Computed values

With HSE06 hybrid DFT, we obtain for the Sn_In–Oᵢ center in InGaZnO₄ (indium gallium zinc oxide) (space group P2/m, no. 10) (cation-ordered structure, In site coordinated by 6 O, average distance 2.19 Å, total magnetic moment 1 μB for q = 0 and 0 μB for q = -1) (remark: one charge is never the lowest (negative U); it has rearranged away from the named sites; the pair isn't bound at some charges) an E(0/-1) - E_VBM of 2.15 eV and an E_CBM - E(0/-1) of 0.87 eV.